DFT-r2SCAN gives a neutral H interstitial defect in monoclinic rubidium copper trichloride (C2/c) (40-atom cell) a calculated maximum gap around the Fermi energy of 3.198 eV and a calculated E_gap (HOMO-LUMO) of 0.000 eV.
SevenNet-l3i5 (machine-learned potential) predicts that a (0 0 1) slab of orthorhombic NiRu6Ta5 (Immm) (19.1 Å film) has a surface energy γ of 1.95 J/m².
AM05 predicts that monoclinic FeTiZr3Hf2Se2 (Cm) (remark: doubtful: it includes the strain energy of another functional's geometry) has a mixing enthalpy with respect to P31m Hf3Zr3FeSe2 and P31m Zr3Ti3FeSe2 of 21.84 meV/atom.
DFT-PBEsol gives triclinic Sn7LiRh4 (P1) (middle pair) (remark: doubtful: the cell, or its vacuum, may be too small for this result) a defect pairing energy (negative when pairing is favourable) of 0.074 eV.
DFT-PBEsol gives MnNi3 (I4/mmm) (remark: not the ground state; doubtful: two programs disagree under PBEsol) a spin polarization P close to the Fermi level of 20.27 %.
DFT-r2SCAN gives Ru2NiCu (P4/mmm) a ΔEf of 0.27 eV per atom.
vdW-DF2 predicts that a Ga-on-Zn substitution in tetragonal ZnFeLa2C (P4/mmm) (1 in 6) has an average DOS within approximately ±0.4 eV of the Fermi level of 0.721 states/eV per atom, a net magnetic moment of the simulation cell (spin only) of 0.010 μB and a largest single-site spin moment (m_max) of 0.007 μB.
DFT-PBEsol predicts that a (0 0 1) slab of monoclinic InMoO4 (P2_1/c) (3.6 Å film) has an E_vac − E_VBM of 4.87 eV.
DFT-HSE06 gives the (11-20) surface of Sc3C (R-3m) (8.2 Å film) an average DOS within approximately ±0.2 eV of the Fermi level of 0.568 states/eV per atom.
DFT-PBEsol gives the (010) surface of TaRh2 (Cmmm) (17.9 Å film) a WF of 4.84 eV.
r²SCAN+SOC predicts that a Zr-on-Y substitution (site 1 of 2) in monoclinic Y6PAs5 (C2/m) (1 in 18) (remark: doubtful) has an average DOS within approximately ±0.4 eV of the Fermi level of 0.126 states/eV per atom.
DFT-PBEsol gives a neutral Nb vacancy (next to 4 C and 1 N) in TiNbCN (P-6m2) (36-atom cell, from the pure elements) a formation energy of 4.62 eV.
r²SCAN+D3(BJ) predicts that cubic BiHg4Ba4K4Sb3 (P-43m) (remark: doubtful: it includes the strain energy of another functional's geometry) has a mixing enthalpy with respect to F-43m KBaHgBi and F-43m KBaHgSb of 0.096 meV/atom.
DFT-HSE06 gives tetragonal AlMg4Ca5 (P4/mmm) a calculated bandgap energy of 0.00 eV.
DFT-r2SCAN predicts that Zr2VCu3 (R-3m) has a net spin moment of 0.18 μ_B/atom.
SevenNet-0+D3(BJ) (machine-learned potential) predicts that rhombohedral LaNa3Cl6 (R-3) has a B0 of 21 GPa.
DFT-PBEsol gives a neutral Cu vacancy in tetragonal Cu2NbZrSi4 (P4mm) (32-atom cell) an average DOS within approximately ±0.4 eV of the Fermi level of 0.259 states/eV per atom.
DFT-PBEsol predicts that TiAg2Cu3Al4 (Cm) (remark: without LO-TO splitting) has a top zone-centre optical mode of 361 1/cm.
DFT-r2SCAN predicts that triclinic PbGa11Pd2Ru10 (P1) has an average DOS within approximately ±0.4 eV of the Fermi level of 0.480 states/eV per atom.
r²SCAN+D3(BJ) gives a two-dimensional crystal of monoclinic Bi2Sb4S4Te5 (Cm) (1 layer) a hole effective mass (harmonic mean over directions) of 0.302 m_e.
HSE06+D3(BJ) predicts that a Br-on-Se substitution in hexagonal SbSeCl (P6_3mc) (1 in 18) has a calculated maximum gap around the Fermi energy of 1.373 eV and a calculated E_gap (HOMO-LUMO) of 0.000 eV.
r²SCAN+rVV10 predicts that a neutral O interstitial defect in tetragonal Al5CoFe4 (P4/mmm) (40-atom cell, from the pure elements) (remark: doubtful: it includes the strain energy of another functional's geometry) has a formation energy of -2.69 eV.
optB88-vdW gives a Sn-on-P substitution in hexagonal In2MgP2 (P6_3/mmc) (1 in 16) an average DOS within approximately ±0.4 eV of the Fermi level of 0.153 states/eV per atom.
DFT-HSE06 predicts that tetragonal MoAg2Te4 (P-42m) has a calculated bandgap energy of 0.48 eV.